Computed values

Cu (Fm-3m, #225), Mn impurity on the (111) surface, Mn adatom attached to the close-packed B-type step (triangular microfacet) of unreconstructed vicinal (332), terrace width 11.7 Å, one Mn per 7.6 Å of step by GGA-PBEsol -> height above the unrelaxed step edge -0.10 Å, offset from the unrelaxed step edge towards the lower terrace 2.16 Å, shortest Mn-Cu distance 2.46 Å
Ru (P63/mmc), solute Ag on the (0001) surface, unreconstructed, with the B step (close-packed, with a triangular microfacet), on the vicinal (01-19) surface with terraces 10.5 Å wide on average, between A and B steps in turn, one Ag per 8.1 Å of step, with Ag attached to the step as an adatom by GGA-PBEsol -> height above the unrelaxed step edge 0.10 Å, offset from the unrelaxed step edge towards the lower terrace 2.37 Å, shortest Ag-Ru distance 2.73 Å